Simulation summary

hybrid DFT (HSE06) gives a Ga vacancy near the Al₂O₃/Ga-terminated GaAs(001) interface (9.0 Å into the GaAs from interface 2, the lower cation-terminated (001) face of GaAs against Al2O3, at a site bonded to 4 As) (remark: one site in one model; this method missed its lab check) an isotropic HFCC (75As) of the atom with the largest spin population, charge state -1 of 185.7 MHz. r2SCAN ΔSCF predicts that a hydroxyl's O at interstitial H (charge -1; with two electrons trapped on metals) in amorphous In-Ga-Zn-O (In:Ga:Zn = 2:1:3) (remark: a learned potential made the glass; without the cell's charged background, about 0.2 eV higher per unit of positive charge; most sites may ionize in a larger cell; some sites aren't minima in HSE06; most sites include a lasting rearrangement of the glass; most sites are probably less stable than at charge +1) has an O 1s core-level shift (CLS) averaged over 29 sites and referenced to the mean O binding energy in the defect-free film of 0.95 eV, a minimum ΔEB(O 1s) over 29 sites, referenced to the mean for O in the defect-free film of -0.05 eV, a ΔBE(O 1s) relative to the O mean in the defect-free film (max of 29 sites) of 1.91 eV, a mean O 1s binding-energy shift of the 5 sites coordinated by 2 In and 1 Zn, referenced to the mean for O in the defect-free film of 0.84 eV, a mean O 1s binding-energy shift of the 6 sites coordinated by 1 In and 2 Zn, referenced to the mean for O in the defect-free film of 1.20 eV and a ΔEB(O 1s) relative to the O average in the defect-free film (mean of the 4 sites coordinated to 3 Zn) of 0.90 eV.